When MgIn2Te4 (magnesium indium telluride) (I-4) is calculated with hybrid DFT (HSE06), the calculated energy band gap is 2.02 eV.

When Ti4TaGe3 (I4/mcm) is calculated with DFT (r2SCAN), the bulk modulus B0 is 151 GPa.

We ran r2SCAN+U on Ca10Ti9H4O26 (Pm) and found that its mass density is 3.69 g/cm³ and its energy relative to competing phases is 39 meV per atom.

We ran hybrid DFT (HSE06) on NaSn2I4Br (Cmcm) and found that its calculated energy band gap is 1.76 eV.

We ran r2SCAN+U+rVV10 on Ni(HNO3)(NO3)2 (Cc) (remark: the magnetic order is undecided) and found that its total magnetic moment per atom is 0.14 Bohr magnetons per atom.

When LiCaCd(BF4)F4 (I-4m2) is calculated with DFT (r2SCAN), the formation energy is -3.21 eV/atom.

We ran DFT (r2SCAN) on HfZr3Pd2 (P4mm) and found that its G-modulus is 52 GPa and its Young modulus is 139 GPa.

When LiAlGe2P4 (I-4) is calculated with DFT (r2SCAN), the bulk modulus B0 is 72 GPa.

When MgTi3Zn2Ga10 (P4/mmm) is calculated with DFT (r2SCAN), the bulk modulus B0 is 99 GPa.

We ran DFT (r2SCAN) on L10 PdAu and found that its mean atomic volume is 16.2 Å³/atom.

When MgAlSbTe (Pmn21) is calculated with r2SCAN+rVV10, averaged at 300 K, over all directions, the average hole effective mass is 0.39 m0.

When Rh8Cu3 (R-3m) is calculated with DFT (r2SCAN), the G-modulus is 120 GPa and the Young modulus is 310 GPa.

When BaTaO3 (Pm-3m) is calculated with DFT (r2SCAN), the mean atomic volume is 13.7 Å³/atom.

When Ir5PtIn3GeS4 (P2) is calculated with hybrid DFT (HSE06), the calculated minimum direct band gap is 0.64 eV, the calculated Eg (with SOC) is 0.24 eV, the mass density is 11.35 g/cm³ and the energy relative to competing phases is 55 meV per atom.

When TiZn16Sn15As8P24 (P1) is calculated with r2SCANh, the formation energy is -0.30 eV/atom.

When Ba3Ca4H12BrCl (P-6) is calculated with DFT (r2SCAN), the formation energy is -0.90 eV/atom.